[HISS] C adatom dangling bond above a second-layer C, backed by three Si, near the SiO2/4H-SiC interface on the polar faces, 0.5 Å into the amorphous SiO2 from interface 1, the Si face, (0001), of 4H-SiC against SiO2, total charge 0, reaction: among the atoms of C• + H2O, a step that breaks Si-C and O-H and forms C-H (remark: one path at one site in one model; the start is hardly a minimum; not checked against measurements): reaction energy (final less initial state) = -3.49 eV
[DFT-HSE06] oxygen vacancy near the a-HfO2/a-SiO2 interface (model 2), 1.8 Å into the amorphous HfO2 from interface 1, total charge 0, reaction: among the atoms of the O vacancy + H2, a step that breaks Hf-O, Hf-O, Hf-H, Hf-H, Hf-O and Hf-O and forms Hf-H, Hf-H, Hf-O and Hf-H (remark: one path at one site in one model; not checked against measurements): reaction energy (final less initial state) = -0.79 eV